- Mo2W2SSe7 (Cm): PBE+D3(BJ) cell length a 26.02 Å, lattice parameter b 3.262 Å, lattice parameter c 5.647 Å
- VScSr2O6 (I4/m): DFT-PBEsol cell length a 5.525 Å, lattice parameter c 7.908 Å
- ScMg4Na (F-43m): DFT-PBEsol cell length a 8.401 Å
- GaInO3 (R-3): DFT-PBEsol cell length a 5.233 Å, lattice parameter c 14.07 Å, calculated density 6.943 g/cm3, average nearest-neighbour interatomic distance 1.986 Å, shortest interatomic distance 1.958 Å
- SnGe6Si (P3m1), Ga substituting for Sn, 1 in 4: DFT-r2SCAN cell length a 4.027 Å, lattice parameter c 13.36 Å, mean dopant–neighbour distance over the 4 closest atoms 2.428 Å, atomic volume change ΔΩ/Ω_0 -1.788 %
- Pb2ZrTiO6 (PZT 50/50) (P4mm), Sb_Ti center, on 1 of 4 sublattice sites: DFT-PBEsol cell length a 4.036 Å, lattice parameter c 8.311 Å, mean nearest-neighbor distance d_NN of the dopant site 1.930 Å, atomic volume change ΔΩ/Ω_0 0.841 %
- FeBi2LaO6 (R3), Ge_Bi center (6-fold site), on 1 of 6 sublattice sites: DFT-PBEsol cell length a 5.754 Å, lattice parameter c 14.84 Å, mean dopant–neighbour distance over the 6 closest atoms 1.984 Å, atomic volume change ΔΩ/Ω_0 -3.579 %
- Ta3Hf2C5 (Immm): DFT-PBEsol cell length a 3.182 Å, lattice parameter b 4.503 Å, lattice parameter c 15.91 Å, calculated density 13.98 g/cm3, average nearest-neighbour interatomic distance 2.232 Å, shortest interatomic distance 2.220 Å
- AlGaInAs3 (Pm): DFT-r2SCAN cell length a 7.126 Å, lattice parameter b 4.112 Å, lattice parameter c 10.07 Å, calculated density 4.911 g/cm3, average nearest-neighbour interatomic distance 2.483 Å, angle β between the conventional lattice vectors a and c 90.04 °
- Mo5B2Si (Fmmm), Ga substituting for Si, 1 in 4: DFT-PBEsol cell length a 8.503 Å, lattice parameter b 8.507 Å, lattice parameter c 11.04 Å, mean dopant–neighbour distance over the 10 closest atoms 2.621 Å, atomic volume change ΔΩ/Ω_0 0.516 %
- In2SeS (Pmn21): DFT-PBEsol cell length a 4.038 Å, lattice parameter b 10.85 Å, lattice parameter c 4.454 Å
- LiPd7 (Fm-3m): DFT-r2SCAN cell length a 7.766 Å